Computed values

Li5N3Zn2 [R3m] by r2SCAN → V/N 9.9 Å³ per atom
Be4CaO7Sn [P6_3mc] by HSE06 → theoretical band gap 6.50 eV
Al2Mg3Ni3 [R-3m] by r2SCAN → heat of formation -0.30 eV/atom
ordered In0.75Al0.25N [Pmn2_1], (010) surface by the study of adsorption in HSE06 (starting from r2SCAN's structures) → oxygen adsorption energy calculated with the HSE06 hybrid functional 2.19 eV, sulfur adsorption energy calculated with the HSE06 hybrid functional -0.44 eV, E_ads(O) − E_ads(S) (HSE06) 2.64 eV
Mo2N6Ti3 [R-3m] by r2SCAN → crystallographic density D_x 6.12 g/cc, decomposition energy ΔE_d (compound minus competing phases) 255 meV/atom, cohesive energy (E_coh) 6.01 eV/atom, density of states at the Fermi energy 0.49 per eV per atom
K2Cu2TiS4 [P42/mcm], (001) surface by r2SCAN → surface energy per unit area 0.34 J m⁻²
HfLu3O12V4 [Pm] by r2SCAN → largest local moment 1.74 Bohr magnetons, saturation magnetization 0.00 T, abs((N_↑ − N_↓)/(N_↑ + N_↓)) at E_F 0.00 %
H2O3Si2 [C2] by r2SCAN+D4 → crystallographic density D_x 2.07 g/cc; vs experiment: H2O3Si2 (R-3): density 1.88 g/cm³ (293 K)
HgKNaTe [F-43m] by r2SCAN+rVV10 → magnetic moment 0.00 μB per atom
Cr2FeO4 [Cmcm] by r2SCAN+U → modulus of rigidity 91 GPa, elastic modulus 239 GPa; vs experiment: Cr2FeO4 (chromite, spinel, Fd-3m): shear modulus 104.9 GPa (single crystal, 298 K)
Hf2HgB3 [P-3m1] by r2SCAN → V/N 12.7 Å³ per atom
BeCuInMgTe4 [Pc] by r2SCAN+rVV10 → V/N 28.6 Å³ per atom
Ge2MgNiO6 [C2/c] by r2SCAN → V/N 10.8 Å³ per atom
Li2VO3(OH) [P21] by r2SCAN+rVV10 → heat of formation -2.25 eV/atom
RbCuTe [P63/mmc] by r2SCAN+rVV10 → modulus of rigidity 21 GPa, elastic modulus 53 GPa
Ba4LaS5 [I4/m], neutral S vacancy, S-rich by r2SCAN+rVV10 → E_f 5.37 eV
IrSnTi2 [I4/mmm] by PBEsol → B_0 140 GPa
AgBr3GaH2Si3 [P-1] by r2SCAN → heat of formation -0.33 eV/atom
FeIrO8Ta2 [Cmm2] by r2SCAN+U → B_0 235 GPa
ordered In1.5Al0.5O3 [R3], (0001) surface by r2SCAN → surface energy per unit area 1.44 J m⁻²
As2ClO10Pr5 [C2/m] by r2SCAN → modulus of rigidity 39 GPa, elastic modulus 103 GPa
Mg22SnTe24 [Amm2], (001) surface by r2SCAN+rVV10 → surface energy per unit area 0.57 J m⁻²
Ca9W2O9 [P4/nmm], (113) surface by r2SCAN → surface energy per unit area 1.14 J m⁻²
ordered Sn0.1Ge0.1Si0.8 [I-4] by r2SCAN+rVV10 → modulus of rigidity 61 GPa, elastic modulus 149 GPa
Au2Ba2Pd [Cmcm], (010) surface by r2SCAN → vacuum work function 1.91 eV
IrZr2 [I4/mcm], element: Ir by r2SCAN → γ (most stable face and termination) 1.80 J m⁻², Φ (lowest-energy face, lowest-energy termination) 3.22 eV, top-view Ir coverage of the most stable facet 24 %
Mn2O8Sr3 [R-3m] by r2SCAN+rVV10 → magnetic moment 0.00 μB per atom
PbSrTe2 [P-3m1], (01-14) surface by r2SCAN+rVV10 → ionization energy 4.67 eV
TlCuGaO4 [P21/m] by r2SCAN → B_0 153 GPa
GeTaW2 [P4/nmm], (001) surface by r2SCAN → adsorption energy of the undissociated H2O molecule with the r²SCAN meta-GGA -0.11 eV
CdI4Pb [I4_1/a] by HSE06 → theoretical lowest direct bandgap 3.25 eV
CaCu2TiO4 [P2/c] by HSE06 → heat of formation -2.19 eV/atom